Calculated properties

formula & case & functional & remark & C 1s BE (vs. E_vac of the adsorbate-free surface, one-point calibration to experiment) [eV] \\
\hline
a-SiO₂ (4.1 OH/nm²) & C atom (in C3H8ClOSi; bonded to 3 H and C) of the adsorbed product of the step O-Si(nPr)Cl2* + H2O → O-Si(nPr)Cl(OH)* + HCl (earlier: Si(nPr)Cl3 binds at O-H and loses Cl as HCl), at a coverage of 0.69/nm² & PBEsol ΔSCF on r2SCAN+rVV10 geometries & its lab check passed, but had no case like this; one small patch, and a learned potential made the glass; the surface is metastable, as it has a lower form; the product may have lower forms & 290.11 \\